First-principles data

Within r2SCAN meta-GGA, wurtzite CdSe (P63mc) with In on 2.78% of the Cd sites (4.9×10²⁰ cm⁻³) (periodic array of neutral dopants, at the undoped r2SCAN+rVV10 lattice, no spin-orbit coupling) (remark: not checked against measurements) is found to have a penetration of the Fermi level into the conduction band of the impurity-free host with as many electrons in a uniform positive background of 1.100 eV. Within r2SCAN meta-GGA, ZnO (P63mc) with As on 1.39% of the Zn sites (5.9×10²⁰ cm⁻³) (periodic array of neutral dopants, at the undoped r2SCAN lattice, site symmetry m, no spin-orbit coupling) (remark: not checked against measurements; another form is close in energy, and other methods may prefer it) is found to have an ε<sub>F</sub> − ε<sub>c</sub> of 0.752 eV. ZnO (space group P6_3mc) doped with 5.9×10²⁰ cm⁻³ of I replacing 1.39% of the O atoms (periodic array of neutral dopants, at the undoped r2SCAN lattice, no spin-orbit coupling) was studied in TASK on r2SCAN geometries (remark: not checked against measurements), where its penetration of the Fermi level into the rigid conduction band of the undoped host filled with as many electrons equals 0.789 eV and its density of states at the Fermi energy for a rigid-band model of the pristine host with equal electron density equals 1.4e+21 per eV per cm³. As-substituted ZnO (P63mc, Zn-site dopant fraction 6.25%, dopant concentration 2.6×10²¹ cm⁻³) (periodic array of neutral dopants, at the undoped r2SCAN lattice, site symmetry m, no spin-orbit coupling) was studied in TASK on r2SCAN geometries (remark: not checked against measurements), where its penetration of the Fermi level into the conduction band of the impurity-free host with as many electrons in a uniform positive background equals 1.741 eV.